First-principles data

crystal & space group & case & method & remark & result \\
\hline
TiCu$_{3}$Al$_{2}$ & P6$_{3}$/mmc & In-for-Al substitution, 1 in every 12 substituted & DFT-LDA & - & mean density of states in a window of roughly ±0.4 eV centred on E$_{F}$ 0.471 states/eV per atom \\
Hf$_{3}$TiTa$_{4}$Cr$_{4}$ & P2/m & - & HSE06 hybrid DFT & - & mean density of states in a window of roughly ±0.4 eV centred on E$_{F}$ 0.609 states/eV per atom; ΔE$_{mix}$ vs. Imma TiTaCr and Imma HfTaCr 7.907 meV per atom \\
Fe6BSi2 & P31m & neutral Fe-on-Si antisite, 27-atom cell & GGA-PBEsol & doubtful & mean density of states in a window of roughly ±0.4 eV centred on E$_{F}$ 0.796 states/eV per atom; spin polarization near the Fermi level -24.45 %; net spin magnetic moment per cell 31.95 μ_B; maximum spin magnetic moment on a single atom 2.299 μ_B \\
Pd$_{5}$Se$_{4}$ & P2$_{1}$/c & - & vdW-DF2 & - & mean density of states in a window of roughly ±0.4 eV centred on E$_{F}$ 0.565 states/eV per atom \\
PdNiSn$_{4}$ & P2$_{1}$/c & - & BEEF-vdW & - & mean density of states in a window of roughly ±0.4 eV centred on E$_{F}$ 0.381 states/eV per atom \\
LaIrSbO$_{6}$ & P312 & neutral F interstitial, 27-site supercell & r2SCAN-L & - & mean density of states in a window of roughly ±0.4 eV centred on E$_{F}$ 0.344 states/eV per atom; spin polarization near the Fermi level -49.78 %; net spin magnetic moment per cell 4.001 μ_B; maximum spin magnetic moment on a single atom 0.782 μ_B \\
Ta5V5Ge6 & Amm2 & Sn substituting for Ge (site 2 of 4), 1 in 12 & HSE06 hybrid DFT & - & mean density of states in a window of roughly ±0.4 eV centred on E$_{F}$ 0.416 states/eV per atom \\
CoAu$_{2}$CuSn$_{4}$ & P3m1 & neutral Sn vacancy (next to 3 Au and 3 Cu), 32-site supercell & HSE12s & - & mean density of states in a window of roughly ±0.4 eV centred on E$_{F}$ 0.398 states/eV per atom \\
Y$_{3}$NiGa$_{3}$Sn$_{2}$ & P31m & - & GGA-PBEsol & - & mean density of states in a window of roughly ±0.4 eV centred on E$_{F}$ 0.470 states/eV per atom \\
CoNi3Al4 & P4/mmm & - & optB88-vdW & - & mean density of states in a window of roughly ±0.4 eV centred on E$_{F}$ 0.493 states/eV per atom; spin polarization near the Fermi level -3.51 %; maximum spin magnetic moment on a single atom 0.515 μ_B \\
Ta2Nb5Pd & I4/mmm & neutral Nb-on-Pd antisite, 32-atom cell & r2SCAN+SOC & - & mean density of states in a window of roughly ±0.4 eV centred on E$_{F}$ 1.050 states/eV per atom \\
Hf$_{5}$Zr$_{3}$N$_{2}$ & C2/c & neutral O interstitial, 40-site supercell & mBEEF & - & mean density of states in a window of roughly ±0.4 eV centred on E$_{F}$ 0.819 states/eV per atom \\
Ti$_{4}$Ni$_{3}$ & R$\bar{3}$ & W-for-Ti substitution (site 1 of 3), 1 in every 16 substituted & r2SCAN meta-GGA & - & mean density of states in a window of roughly ±0.4 eV centred on E$_{F}$ 1.159 states/eV per atom \\
Pt$_{5}$Ni$_{3}$Si$_{8}$ & Pm & - & HSE06 hybrid DFT & - & mean density of states in a window of roughly ±0.4 eV centred on E$_{F}$ 0.197 states/eV per atom \\
antiperovskite La$_{3}$InO & - & - & HSE06 hybrid DFT & - & mean density of states in a window of roughly ±0.4 eV centred on E$_{F}$ 0.513 states/eV per atom \\
LaTi7Ni4 & I-4m2 & middle pair & r2SCAN+SOC & - & mean density of states in a window of roughly ±0.4 eV centred on E$_{F}$ 1.311 states/eV per atom \\